DFT results

## S substituting for Co at the Σ3 (112)[1-10] symmetric tilt grain boundary in fluorite CoSi2, 0.96 solutes per nm² of boundary
DFT-PBEsol results
remark: not checked against measurements
ΔE_seg, most stable site, referenced to the like site in bulk CoSi2 (negative for binding): -0.61 eV